Calculated properties

[MS1] ordered Hf0.5Ti0.5O2 (Pnc2, #30), neutral missing titanium atom, calculated in a cell of 24 atoms: cell spin magnetic moment = 4 μ_B, largest local spin magnetic moment μ_spin = 0.657 μ_B
[MS-PBEl] 1T-PdTe2, substitutional gold on the palladium site, 1/9 substitution (remark: doubtful: it includes the strain energy of another functional's geometry): substitutional energy = 0.9 eV
[DFT-PBEsol] Pt7PdGe3Si5 (Pm, #6), neutral missing silicon atom (site 3 of 5), 32-atom cell, μi = μi(pure element): formation energy = 1.5 eV
[DFT-HSE06] wurtzite MgTe (P63mc), Co substituting for Mg, 1 in 24: theoretical maximum bandgap in the neighbourhood of the Fermi energy = 2.878 eV, theoretical energy of the lowest unoccupied state relative to the highest occupied state = 2.878 eV, cell spin magnetic moment = 3 μ_B, largest local spin magnetic moment μ_spin = 2.638 μ_B; vs measured: undoped MgTe (β, wurtzite, P63mc): band gap = 3.49 eV (direct)
[DFT-HSE06] TiTaPt2Al4 (Pmm2, #25), neutral missing aluminum atom (site 3 of 4), 32-atom cell, μi = μi(pure element) (remark: doubtful: it includes the strain energy of another functional's geometry): formation energy = 2.4 eV
[r2SCAN+D3(BJ)-ATM] Nb6Mo5Ru (Immm, #71), (001) face, d_slab = 13.5 Å: work function = 4.5 eV
[r2SCAN-L] lithium niobate-type MgTiO3, substitutional gold on the titanium site, 1/8 substitution: cell spin magnetic moment = 1 μ_B, largest local spin magnetic moment μ_spin = 0.379 μ_B
[HSE06@PBE] Sb4S3Se3 (Pmc21), sheet, 2 layers (remark: doubtful): ionization potential (IP) = 5.6 eV
[DFT-PBEsol] Cr2NbMoN4 (P3m1, #156), substitutional carbon on the nitrogen site (next to 3 Cr and 3 Nb), 1/16 substitution: substitutional energy = 1.3 eV
[DFT-HSE06] Ti3Se (Cmcm), (010) surface, 9.4 Å film (remark: doubtful: it includes the strain energy of another functional's geometry): surface energy γ = 2.2 J m⁻²
[OFR2] MgZrPtPd (F-43m, #216), neutral palladium-on-platinum antisite defect, calculated in a cell of 32 atoms: electronic density of states near the Fermi level (within about 0.4 eV) = 0.602 states/eV per atom
[DFT-HSE06] BaAuSn3 (I4mm, #107): electronic density of states near the Fermi level (within about 0.2 eV) = 0.215 states/eV per atom
[DFT-PBEsol] RbHgBiBr6 (P312, #149): formation energy per atom = -1.0 eV per atom
[DFT-r2SCAN] Ag2SbTe2Se (Cmc21, #36), (010) face, d_slab = 10.8 Å: electronic density of states near the Fermi level (within about 0.2 eV) = 0.235 states/eV per atom
[DFT-HSE06] YPtZnAl2 (I4mm, #107), (100) face, d_slab = 8.2 Å: electronic density of states near the Fermi level (within about 0.2 eV) = 0.484 states/eV per atom
[PET-OMat-S (machine-learned potential)] Ta4RhCo (P4/mcc, #124) (remark: without LO-TO splitting): highest phonon wavenumber at q = 0 (without LO–TO splitting) = 322 1/cm
[DFT-HSE06] Cd3Zn2S2Se3 (R3m), (11-20) surface, 8.2 Å film: theoretical band gap Eg = 2.6 eV
[DFT-r2SCAN] Mo4Pt3Ag (Cmm2), neutral Mo-on-Ag antisite, 32-atom cell: average outward displacement of the defect's nearest neighbors = -0.033 Å, largest displacement of a host atom = 0.078 Å
[SOGGA] ordered Cd0.4Zn0.6Se (R3m, #160), (11-20) face, d_slab = 4.1 Å: conduction band minimum below the vacuum level = 3.6 eV
[r2SCAN+D4] Sr2As (I4/mmm, #139), (100) face, d_slab = 7.1 Å: work function = 2.6 eV
[DFT-HSE06] Ir4Co5, thin (110)-oriented layer, t_film ≈ 11 Å, surface ∥ parent {100}_cubic, outermost Co → Ru: net magnetization = 1.0 μB/atom
[HISS] CuSnSbSe3 (P21/m, #11), (001) face, d_slab = 8.7 Å: theoretical band gap Eg = 1.1 eV
[DFT-r2SCAN] NiAs-type AlP (P63/mmc), Na substituting for Al, 1 in 24: unit-cell parameter a = 3.609 Å, cell length c = 5.735 Å, mean distance between the dopant and its 6 nearest neighbours = 2.675 Å, ΔV_atom/V_atom = 1.118 %
[r2SCAN+rVV10] ScZr2Fe (Pnma, #62): electronic density of states near the Fermi level (within about 0.4 eV) = 1.022 states/eV per atom